Calculated properties

compound, symmetry, system, method, remark, result
Al3Ni2, "P-3m1, trigonal", "Be diffusion by exchange with a vacancy, on Ni's site, paired with a vacancy of Ni, rich limits set by the pure elements or spontaneous vacancies, ignoring other compounds", r²SCAN, "this method missed its lab check; the whole cell distorts, so it may depend on the cell's size; an upper bound; diffusion in real samples may be far faster", Q with thermal equilibrium vacancies (Ni-rich limit) 4.77 eV; Q with thermal equilibrium vacancies (Al-rich limit) 3.18 eV
gas-phase abstraction Sc(acac)3 + OH → Sc(CH3C(O)CHC(CH2)O)(acac)2 + H2O, -, acac: acetylacetonate, transition-state theory with Eckart tunneling on r²SCAN-D4//ωB97X-D3(BJ), "not checked against measurements; overstated, as the saddle lies below the reactants", log₁₀[k∞(100 °C)/(cm³ molec⁻¹ s⁻¹)] -9.3; log₁₀[k∞(200 °C)/(cm³ molec⁻¹ s⁻¹)] -9.4; log₁₀[k∞(300 °C)/(cm³ molec⁻¹ s⁻¹)] -9.8; log₁₀[k∞(400 °C)/(cm³ molec⁻¹ s⁻¹)] -10.2
silicon carbodiimide nitride, "Aea2, orthorhombic", "point defect Cu_i, in the growth that favours it most, with chemical potentials relative to the elements of 0 eV for Cu", r²SCAN with HSE06 band edges, a lower state may be missing; an unsure finite-size correction; not checked against measurements, ΔEf(q = -3) with the Fermi energy at the VBM 16.16 eV; ΔEf(q = -4) with the Fermi energy at the VBM 22.56 eV
one adsorbed Ir atom on an Al(110) substrate, -, -, transition-state theory on r²SCAN+rVV10, "this method missed its lab check on barriers; the adatom is metastable, as it's lower once it enters or rearranges the surface; the prefactor is assumed, and may be tenfold off", rate constant kex(25 °C) per path for exchange with a surface atom 22000 s⁻¹; rate constant kex(100 °C) per path for exchange with a surface atom 1.4e+06 s⁻¹; rate constant kex(250 °C) per path for exchange with a surface atom 1.7e+08 s⁻¹; rate constant kex(400 °C) per path for exchange with a surface atom 2.5e+09 s⁻¹